Formula & Space group & Case & Method & Remark & Result \\
\hline
pentatitanium trisilicide & #193 & C interstitial defect, energetically preferred site, C with 6 neighboring Ti & r2SCAN meta-GGA & rough, from a coarse k-mesh & relaxation volume 0.4 Å³ \\
zinc oxide & - & Na–Cu defect pair (Na(Zn)–Cu(Zn)), ground-state configuration in each charge state & HSE06 hybrid DFT & not checked against measurements & relaxation volume (charge -1, Fermi level at the valence band top) 4.5 Å³; relaxation volume (charge -1, Fermi level at the conduction band bottom) 1.9 Å³; slope of the formation energy with tensile biaxial strain in the (001) plane (charge -1, Fermi level at the valence band top) -52 meV/%; slope of the formation energy with tensile strain under uniaxial stress along [100] (charge -1, Fermi level at the valence band top, minimum over orientations) -22 meV/%; slope of the formation energy with tensile strain under uniaxial stress along [100] (charge -1, Fermi level at the valence band top, maximum over orientations) -11 meV/% \\
zirconium nitride & #225 & O interstitial defect, most favorable position, O surrounded by 4 Zr and 4 N atoms & r2SCAN meta-GGA & rough, from a coarse k-mesh & relaxation volume 11.1 Å³ \\
fluorite-type cobalt disilicide & #225 & Y replacing Co & DFT (PBEsol) & not checked against measurements & relaxation volume 21.1 Å³; slope of the formation energy with tensile biaxial strain in the (001) plane (minimum over orientations) -256 meV/%; slope of the formation energy with tensile biaxial strain in the (001) plane (maximum over orientations) -167 meV/%; slope of the formation energy with tensile strain under uniaxial stress along [100] (minimum over orientations) -82 meV/%; slope of the formation energy with tensile strain under uniaxial stress along [100] (maximum over orientations) -27 meV/% \\
fluorite calcium fluoride & - & Na–La defect pair (Na(Ca)–La(Ca)), ground-state configuration in each charge state & DD-r2SCAN & not checked against measurements & relaxation volume (charge +1, Fermi level at the valence band top) 12.0 Å³; relaxation volume (charge +1, Fermi level at the conduction band bottom) 23.4 Å³ \\
Au & Fm-3m & interstitial C, in the lowest form on its migration path & DFT (PBEsol) & this method missed its lab check & relaxation volume 12.5 Å³ \\
silicon & - & F–Pt defect pair (F(i)–Pt(Si)), ground-state configuration in each charge state & DD-r2SCAN & - & relaxation volume (charge +1, Fermi level at the valence band top) 7.0 Å³; relaxation volume (charge +1, Fermi level at the conduction band bottom) 4.3 Å³; slope of the formation energy with tensile biaxial strain in the (001) plane (charge +1, Fermi level at the valence band top) -55 meV/%; slope of the formation energy with tensile strain under uniaxial stress along [110] (charge +1, Fermi level at the valence band top, minimum over orientations) -85 meV/%; slope of the formation energy with tensile strain under uniaxial stress along [110] (charge +1, Fermi level at the valence band top, maximum over orientations) 34 meV/% \\
BN & F-43m & interstitial S, in the lowest form on its migration path & DFT (PBEsol) & a rival form or path lies close; not checked against measurements & relaxation volume (charge +2, Fermi level at the valence band top) 19.7 Å³; relaxation volume (charge +2, Fermi level at the conduction band bottom) 20.6 Å³ \\